GeSb2Te4 [No. 160], nanosheet, 2 layers thick by r2SCAN+rVV10 (remark: doubtful) => ionisation energy 5.22 eV